First-principles data

CrB-type CoTh was studied in DFT-PBE, where its ρ equals 11.67 g cm⁻³, its energy above the convex hull of competing phases equals -104 meV/atom, its cohesive energy per atom equals 6.00 eV atom⁻¹ and its density of states at the Fermi energy equals 0.70 per eV per atom.